Within DFT (PBEsol), tetragonal SrMgZnAl$_2$ (I$\bar{4}$m2, #119) (on the lattice of SrMgZnGa2) is found to have an intrinsic resistivity at 300 K of 12.9 μΩ-cm.

orthorhombic Sr$_2$PdGe (Amm2, #38) (on the lattice of Ba2PdGe) was studied in r2SCAN meta-GGA, where its intrinsic resistivity at 300 K equals 113.4 μΩ-cm.

Within r2SCAN meta-GGA, tetragonal LaAgZnGa$_2$ (I$\bar{4}$m2, #119) is found to have an intrinsic resistivity at 300 K of 15.0 μΩ-cm.

IrCu2 (Immm) was studied in DFT (PBEsol), where its intrinsic resistivity at 300 K equals 7.2 μΩ-cm.

Within r2SCAN meta-GGA, Nb2GaC (R3m) is found to have an intrinsic resistivity at 300 K of 20.4 μΩ-cm.

Within r2SCAN meta-GGA, tetragonal YPt$_2$Cu (P4/mmm, #123) is found to have an intrinsic resistivity at 300 K of 8.1 μΩ-cm.

Within DFT (PBEsol), tetragonal ZrRhAl$_5$ (P4/mmm, #123) is found to have an intrinsic resistivity at 300 K of 11.8 μΩ-cm.

Within r2SCAN meta-GGA, tetragonal Ta$_3$Mo$_5$ (P4/mmm, #123) is found to have an intrinsic resistivity at 300 K of 5.3 μΩ-cm.

cubic Sc$_6$Ga$_2$N (Fm$\bar{3}$m, #225) (+1% biaxial strain in the (001) plane) was studied in r2SCAN meta-GGA, where its intrinsic resistivity at 300 K equals 77.9 μΩ-cm.

orthorhombic Ru$_2$PtNi (Cmmm, #65) (+2.4% biaxial strain in the (100) plane, other dimensions held) was studied in DFT (PBEsol), where its intrinsic resistivity at 300 K equals 18.1 μΩ-cm.

Y2Sb (P4/nmm) was studied in r2SCAN meta-GGA, where its intrinsic resistivity at 300 K equals 50.3 μΩ-cm.

Within DFT (PBEsol), α-Ta$_2$C is found to have an intrinsic resistivity at 300 K of 14.7 μΩ-cm. Measurements on Ta2C (P-3m1) find a resistivity of 49 μΩ cm (293 K).

Within DFT (PBEsol), NbCu2 (P6/mmm) (on the lattice of NbAu2) is found to have an intrinsic resistivity at 300 K of 36.1 μΩ-cm.

hexagonal NbWGe (P$\bar{6}$2m, #189) was studied in r2SCAN meta-GGA, where its intrinsic resistivity at 300 K equals 87.2 μΩ-cm.

orthorhombic Y$_2$PtAu (Amm2, #38) (on the lattice of Y2PtCu) was studied in r2SCAN meta-GGA, where its intrinsic resistivity at 300 K equals 17.4 μΩ-cm.

trigonal Y$_3$SbTe$_2$ (P$\bar{3}$m1, #164) (on the lattice of In3SbTe2) was studied in DFT (PBEsol), where its intrinsic resistivity at 300 K equals 32.0 μΩ-cm.

cubic CaRhCu$_4$ (F$\bar{4}$3m, #216) was studied in r2SCAN meta-GGA, where its intrinsic resistivity at 300 K equals 22.7 μΩ-cm.

cubic Sr$_3$InO (Pm$\bar{3}$m, #221) (+2% biaxial strain in the (001) plane, other dimensions held) was studied in r2SCAN meta-GGA, where its intrinsic resistivity at 300 K equals 70.0 μΩ-cm.

orthorhombic RuSi (Pnma, #62) was studied in DFT (PBEsol), where its intrinsic resistivity at 300 K equals 36.2 μΩ-cm.

Within DFT (PBEsol), tetragonal Y$_2$NiZn (P4/mmm, #123) (remark: doubtful) is found to have an intrinsic resistivity at 300 K of 27.4 μΩ-cm.

tetragonal Sc$_4$RuIr$_3$ (I4/mmm, #139) was studied in DFT (PBEsol), where its intrinsic resistivity at 300 K equals 3.1 μΩ-cm.

hexagonal TiAs (P6$_3$/mmc, #194) (+3% uniaxial strain along [11-20]) was studied in DFT (PBEsol), where its intrinsic resistivity at 300 K equals 36.0 μΩ-cm.

orthorhombic Nb$_3$Ru$_2$Mo (Amm2, #38) was studied in r2SCAN meta-GGA, where its intrinsic resistivity at 300 K equals 30.1 μΩ-cm.

Within r2SCAN meta-GGA, ZrTaSi2 (Pmc21) is found to have an intrinsic resistivity at 300 K of 30.6 μΩ-cm.